DFT results

PBEsol gives ordered Mg$_{0.2}$Zn$_{0.8}$Rh (P4/mmm, No. 123) an elastic constant C33 of 238.6 GPa, an elastic constant C44 of 109.6 GPa, a Poisson's ratio (Hill average) of 0.309, a longitudinal speed of sound in a polycrystal of 5.355 km/s, a transverse speed of sound in a polycrystal of 2.813 km/s and an elastic Debye temperature of 394.0 K.
WC gives Mg$_{2}$HgZnSe$_{4}$ (I$\bar{4}$2m, No. 121) an elastic constant C33 of 63.46 GPa, an elastic constant C44 of 21.29 GPa, a Poisson's ratio (Hill average) of 0.368, a longitudinal speed of sound in a polycrystal of 3.879 km/s, a transverse speed of sound in a polycrystal of 1.772 km/s and an elastic Debye temperature of 200.3 K.
PBEsol predicts that HfZr5In4 (P4/mmm) has an elastic constant C33 of 139.9 GPa, an elastic constant C44 of 80.72 GPa, a Poisson's ratio (Hill average) of 0.300, a longitudinal speed of sound in a polycrystal of 4.441 km/s, a transverse speed of sound in a polycrystal of 2.372 km/s and an elastic Debye temperature of 283.6 K.
PBEsol predicts that TiTaAl (P6$_{3}$/mmc, No. 194) has an elastic constant C33 of 340.0 GPa, an elastic constant C44 of 73.70 GPa, a Poisson's ratio (Hill average) of 0.257, a longitudinal speed of sound in a polycrystal of 5.643 km/s, a transverse speed of sound in a polycrystal of 3.226 km/s and an elastic Debye temperature of 421.2 K.